Calculated properties

MACE-MPA-0 (machine-learned potential) gives trigonal In4PAsSb2 in #156 a bulk modulus of 47 GPa.
PBEsol gives the (001) facet of orthorhombic Mg2YPd in #63 (4.1 Å film) a density of states within about 0.2 eV of the Fermi level of 0.937 states/eV per atom.
r2SCAN predicts that the (110) facet of cubic MgAuSb in #216 (6.8 Å film) has a computed band gap of 0.00 eV.
r2SCAN predicts that the (11-20) facet of hexagonal SrAuP in #194 (8.6 Å film) has a mean distance to the nearest neighbour of 2.633 Å, a distance between the film's outermost nuclei of 6.662 Å and a shortest distance between two atoms of 2.376 Å.